According to a collision-limit estimate on ωB97M(2)//PBE0-D3(BJ), the gas-phase reaction Mn(hfac)2 → Mn(hfac) + hfac (hfac: hexafluoroacetylacetonato) (remark: not checked against measurements) has an upper bound on log10(k∞/s⁻¹) at 200 °C of -30.3, an upper bound on log10(k∞/s⁻¹) at 300 °C of -21.2 and an upper bound on log10(k∞/s⁻¹) at 400 °C of -14.9.
According to a collision-limit estimate on CCSD(T)//PBE0-D3(BJ), the gas-phase reaction SiMe3(OSiH3) → SiMe2(OSiH3) + Me (remark: not checked against measurements) has an upper bound on log10(k∞/s⁻¹) at 200 °C of -24.3, an upper bound on log10(k∞/s⁻¹) at 300 °C of -16.8 and an upper bound on log10(k∞/s⁻¹) at 400 °C of -11.5.
At the a collision-limit estimate on PBE0-D3(BJ) level, the gas-phase reaction AuMe3(py) → AuMe3 + pyridine (py: pyridine) (remark: not checked against measurements) shows an upper bound on log10(k∞/s⁻¹) at 200 °C of 5.9, an upper bound on log10(k∞/s⁻¹) at 300 °C of 8.2 and an upper bound on log10(k∞/s⁻¹) at 400 °C of 9.8.
At the a collision-limit estimate on CCSD(T)//PBE0-D3(BJ) level, the gas-phase reaction SnMe3(OPh) → SnMe3 + OPh (remark: not checked against measurements) shows an upper bound on log10(k∞/s⁻¹) at 200 °C of -13.7, an upper bound on log10(k∞/s⁻¹) at 300 °C of -8.0 and an upper bound on log10(k∞/s⁻¹) at 400 °C of -4.0.